First-principles data

[Boltzmann equation in r2SCAN+U] PdV2O6 (P-1), temperature: 300: κl,avg (300 K, phonon BTE, r2SCAN+U) = 8.02 W/(m·K), smallest principal value of the r2SCAN+U lattice thermal conductivity tensor at 300 K = 5.13 W/(m·K), ratio of κph along the most conductive direction to that along the least conductive (300 K, Boltzmann equation, r²SCAN+U) = 2.08, mean phonon Γ/ω at 300 K (r2SCAN+U BTE) = 1.92 %, off-diagonal share of the phonon thermal conductivity at 300 K in an r2SCAN+U BTE calculation = 4.44 %
[Boltzmann equation in r2SCAN+U] triclinic gadolinium copper oxide Gd3CuO6 (P-1), temperature: 300, grain: 50 (remark: without scattering by spins): κl,avg (300 K, phonon BTE, r2SCAN+U) = 3.47 W/(m·K), lowest directional κL at 300 K (r2SCAN+U, phonon BTE) = 3.00 W/(m·K), ratio of κph along the most conductive direction to that along the least conductive (300 K, Boltzmann equation, r²SCAN+U) = 1.29, average lattice thermal conductivity at 300 K for a grain size of 50 nm (r2SCAN+U) = 2.4 W/(m·K)
[Boltzmann equation in r2SCAN+U] trigonal bismuth nickel oxide Bi2NiO6 (P312), temperature: 300, grain: 20: κl,avg (300 K, phonon BTE, r2SCAN+U) = 4.25 W/(m·K), lowest directional κL at 300 K (r2SCAN+U, phonon BTE) = 3.89 W/(m·K), ratio of κph along the most conductive direction to that along the least conductive (300 K, Boltzmann equation, r²SCAN+U) = 1.27, mean phonon Γ/ω at 300 K (r2SCAN+U BTE) = 1.34 %, off-diagonal share of the phonon thermal conductivity at 300 K in an r2SCAN+U BTE calculation = 4.45 %, average lattice thermal conductivity at 300 K for a grain size of 20 nm (r2SCAN+U) = 2.29 W/(m·K)
[Boltzmann equation in r2SCAN+U] orthorhombic NiSO4 (nickel sulfate) (Cmcm), temperature: 300 (remark: without scattering by spins): κl,avg (300 K, phonon BTE, r2SCAN+U) = 10.69 W/(m·K), lowest directional κL at 300 K (r2SCAN+U, phonon BTE) = 9.42 W/(m·K), ratio of κph along the most conductive direction to that along the least conductive (300 K, Boltzmann equation, r²SCAN+U) = 1.39
[Boltzmann equation in r2SCAN+U] Na2Mn3O7 (P-1) (remark: without scattering by spins): κl,avg (300 K, phonon BTE, r2SCAN+U) = 7.92 W/(m·K)
[Boltzmann equation in r2SCAN+U] O'3-sodium nickel oxide (C2/m), temperature: 300, grain: 20 (remark: without scattering by spins): κl,avg (300 K, phonon BTE, r2SCAN+U) = 17.06 W/(m·K), lowest directional κL at 300 K (r2SCAN+U, phonon BTE) = 8.31 W/(m·K), ratio of κph along the most conductive direction to that along the least conductive (300 K, Boltzmann equation, r²SCAN+U) = 3.57, average lattice thermal conductivity at 300 K for a grain size of 20 nm (r2SCAN+U) = 8.52 W/(m·K)
[Boltzmann equation in r2SCAN+U] triclinic K2Cu3Ge4SiO14 (P-1), temperature: 300, grain: 20 (remark: without scattering by spins): κl,avg (300 K, phonon BTE, r2SCAN+U) = 2.15 W/(m·K), lowest directional κL at 300 K (r2SCAN+U, phonon BTE) = 1.18 W/(m·K), ratio of κph along the most conductive direction to that along the least conductive (300 K, Boltzmann equation, r²SCAN+U) = 2.47, average lattice thermal conductivity at 300 K for a grain size of 20 nm (r2SCAN+U) = 1.41 W/(m·K)
[Boltzmann equation in r2SCAN+U] Sr4Cu2O7 (C2/m), temperature: 300: κl,avg (300 K, phonon BTE, r2SCAN+U) = 3.14 W/(m·K), lowest directional κL at 300 K (r2SCAN+U, phonon BTE) = 2.05 W/(m·K), ratio of κph along the most conductive direction to that along the least conductive (300 K, Boltzmann equation, r²SCAN+U) = 1.86, mean phonon Γ/ω at 300 K (r2SCAN+U BTE) = 3.08 %, off-diagonal share of the phonon thermal conductivity at 300 K in an r2SCAN+U BTE calculation = 9.45 %
[Boltzmann equation in r2SCAN+U] rhombohedral manganese zirconium oxide MnZrO3 (R3c), temperature: 300, grain: 20 (remark: without scattering by spins): κl,avg (300 K, phonon BTE, r2SCAN+U) = 7.15 W/(m·K), lowest directional κL at 300 K (r2SCAN+U, phonon BTE) = 6.91 W/(m·K), ratio of κph along the most conductive direction to that along the least conductive (300 K, Boltzmann equation, r²SCAN+U) = 1.10, direction-averaged κL for 20 nm grains at 300 K from the r²SCAN+U phonon BTE = 3.04 W/(m·K)
[Boltzmann equation in r2SCAN+U] hollandite-type manganese dioxide, temperature: 300 (remark: without scattering by spins): κl,avg (300 K, phonon BTE, r2SCAN+U) = 60.55 W/(m·K), smallest principal value of the r2SCAN+U lattice thermal conductivity tensor at 300 K = 36.38 W/(m·K), κ_lat anisotropy (most conductive over least conductive direction) at T = 300 K calculated with r2SCAN+U = 2.99; vs observed: thermal conductivity = 0.65 W/(m K) (α, 300 K, n-type, hydrothermally synthesized sample)